DFT results

| Crystal | Symmetry | Method | Curie transition temperature [K] | Mean-field ordering temperature [K] | Curie–Weiss temperature [K] | Magnon energy bandwidth [meV] | Spin wave stiffness D [meV Å²] | Micromagnetic exchange stiffness [pJ/m] |
|---|---|---|---|---|---|---|---|---|
| monoclinic ZnCrF$_5$ | P2$_1$/c, no. 14 | r2SCAN+U | 3.1 | 4.0 | 4.0 | 1.1 | 2.8 | 0.04 |